First-principles data

Crystal & Symmetry & Case & Theory & Result \\
\hline
Ge5SiP6 & Cm & two-dimensional structure, 2 layers & PBE+D3(BJ) & valence band maximum below the vacuum level 4.99 eV \\
RuCuAl4 & I422 & Vac_Cu^{0}, 24-atom cell & r²SCAN & average outward breathing displacement of the defect's nearest neighbours -0.025 Å; maximum host-atom displacement Δr_max 0.075 Å \\
ZnPS3 & C2/m & - & PET-OMat-S+D3(BJ) (machine-learned potential) & average volume per atom 19.5 Å^3/atom \\
Mg2Sn3O8 & P6_3mc & Vac_O^{0} (next to 3 Sn), 26-atom cell, from the pure elements & MACE-MPA-0 (machine-learned potential) & E_form 4.31 eV \\
Si3C & R3m & Mg substituting for Si (next to 3 C), 1 in 21 & r²SCAN & a 3.404 Å; unit cell dimension c 17.77 Å; average bond length at the dopant site (3 nearest neighbors) 2.284 Å; change in cell volume per atom 1.271 % \\
(100) WMoGe2Si2 surface & C2/m & 12.0 Å film & GGA-PBEsol & work function 4.48 eV \\
(11-20) norsethite BaMgC2O6 surface & R-3m & 10.1 Å film & HSE06@PBE & CBM depth below vacuum 2.01 eV \\
Ti2NbVO8 & P1 & Zr_Ti (site 2 of 2), 1 in 6 & LDA & a 3.770 Å; lattice constant b 6.455 Å; unit cell dimension c 6.513 Å; average bond length at the dopant site (6 nearest neighbors) 2.079 Å; change in cell volume per atom 2.124 % \\
WMo3S3Se5 & P3m1 & S_Se^{0} (site 5 of 5), 36-atom cell & r²SCAN & calculated largest gap near E_F 0.555 eV; calculated energy gap between occupied and unoccupied states 0.555 eV \\
(101) tetragonal tungsten disilicide surface & - & 6.0 Å film & LDA & density of states within about 0.2 eV of the Fermi energy 0.662 states/eV per atom \\
arsenolamprite (arsenic) & - & Ge_As, 1 in 24 & PBE+D3(BJ) & substitutional energy 0.40 eV \\
FeB-type TiSi & Pnma & (100) surface, 6.5 Å film & GGA-PBEsol & work function 3.01 eV \\